Computed values

## NbV2Pd3 in P4/mmm, #123
GGA-PBEsol results
remark: without LO-TO splitting
highest phonon wavenumber at q = 0 (without LO–TO splitting): 276 cm^-1

## MnPt5 in P4/mmm, #123
GGA-PBEsol results
remark: not the ground state
softest optical mode frequency at q = 0 (negative if unstable): 51.54 cm^-1

## NaCd2InS4 in I-42m, #121
r2SCAN+D4 results
ΔEf: -0.98 eV per atom

## GaB2P3 in Imm2, #44
LDA results
electron effective mass m*: 0.32 m0

## BaAu2Te2 in I4/mmm, #139
GGA-PBEsol results
ΔEf: -0.60 eV per atom

## Ba3Bi2O5Se in P4/mmm, on the lattice of Ba3In2O5Se
HSE results
theoretical band gap: 0.69 eV

## BAl3P2As2 in Pmm2, #25
LDA results
hole effective mass (harmonic mean over directions): 0.293 m0

## Tl2ICl in Pm, #6
r2SCAN+rVV10 results
theoretical band gap: 2.01 eV

## Mg5SSe4 in Immm, #71
PBEsol+D3(BJ) results
remark: doubtful
electron effective mass m*: 0.29 m0

## AlRhF6 in R-3, #148, uniaxially strained by +3% along [1-100], zero transverse strain
r²SCAN results
mean nearest-neighbor separation: 1.832 Å
smallest first-neighbour distance of fluorine: 1.806 Å
longest F–neighbour distance in the first coordination sphere: 1.993 Å

## Sr2IrRuFe2Pb4 in C222, #21
HSEsol results
D(E) averaged from about 0.2 eV below to about 0.2 eV above EF: 0.301 states/eV per atom
spin polarization near the Fermi level: 42.29 %
maximum atom-resolved spin moment: 3.298 μ_B

## ZnHg3SeTe3 in R3m, #160
PET-MAD-S 1.6 (machine-learned potential) results
ΔEf: -0.32 eV per atom

## ZnCrF6 in R-3, #148, +1.2% strain applied along the [0001] axis
MACE-MPA-0 (machine-learned potential) results
ΔE vs. the undeformed cell: 0.362 meV atom⁻¹
uniaxial stress (+ tensile, − compressive): 0.723 GPa

## Sc4Au3In in R-3m, -1% biaxial strain in the (10-10) plane
GGA-PBEsol results
D(E) averaged from about 0.2 eV below to about 0.2 eV above EF: 0.814 states/eV per atom
ΔE vs. the undeformed cell: 1.961 meV atom⁻¹
⟨σ∥⟩ (tension positive): -1.614 GPa

## SrCaIr2Fe2Ge4 in C222, #21
r2SCAN+rVV10 results
V/N: 18.0 Å³ per atom

## Rb2ZrClI3Br2 in Cm, #8
GGA-PBEsol results
B0: 10 GPa

## SiGe3O8 in P-4, #81, +2.4% (001) biaxial strain
HSE results
a-axis length: 5.181 Å
unit cell dimension c: 7.429 Å
calculated density: 3.115 g/cc
mean nearest-neighbor separation: 1.689 Å
smallest first-neighbour distance of silicon: 1.623 Å
longest Si–neighbour distance in the first coordination sphere: 1.623 Å

## sodium monoxide (Na2O) in P4_2/mnm, #136
r²SCAN results
highest zone-center phonon frequency of the computed cell: 399.0 cm^-1

## YGdAl4 in F-43m
r²SCAN results
remark: without LO-TO splitting
highest phonon wavenumber at q = 0 (without LO–TO splitting): 387 cm^-1

## Y2Rh2In in Immm, #71
GGA-PBEsol results
ΔEf: -0.77 eV per atom

## LaInS2 in P6_3/mmc, #194
HSE results
theoretical direct gap Eg,dir: 2.579 eV
hole effective mass (harmonic mean over directions): 0.359 m0

## TiPd in P4/mmm, #123
mBEEF results
ΔEf: -0.59 eV per atom

## KNaMg2As2 in P4mm, #99
r²SCAN results
a-axis length: 4.478 Å
unit cell dimension c: 7.489 Å
calculated density: 2.880 g/cc
mean nearest-neighbor separation: 2.897 Å

## Ga3AlAsSb3 in Pmm2, #25, ε_biax = +2.4% in the (100) plane, all other strains zero
SCAN0 results
theoretical direct gap Eg,dir: 1.164 eV

## Sc3BSn in Pm-3m, #221
PET-OMAD-S (machine-learned potential) results
B0: 84 GPa

## aluminium orthophosphate (AlPO4) in P2/c, #13
r²SCAN results
remark: without LO-TO splitting
highest phonon wavenumber at q = 0 (without LO–TO splitting): 953 cm^-1

## ScMn2Si2 in I4/mmm, #139
r²SCAN results
remark: doubtful
ΔEf: -0.59 eV per atom

## Al4PAs2Sb in P-42m, #111
LDA results
remark: without LO-TO splitting
highest phonon wavenumber at q = 0 (without LO–TO splitting): 394 cm^-1

## AgCd2GaTe4 in I-42m, #121, +1% (001) biaxial strain
GGA-PBEsol results
softest optical mode frequency at q = 0 (negative if unstable): 32.62 cm^-1

## SrH4O2Br2 in C2/m, #12
GGA-PBEsol results
ΔEf: -1.50 eV per atom
experiment: SrH4O2Br2 (phase not stated): formation enthalpy = -1.53 eV/atom (single crystal)

## Cd5Sn3Se8 in R-3m, #166, +1.5% (0001) biaxial strain
HSE results
theoretical band gap: 0.00 eV

## Al2PSb in Pmc2_1, #26, uniaxially strained by +2.4% along [001], zero transverse strain
GGA-PBEsol results
remark: doubtful
static k value: 12.6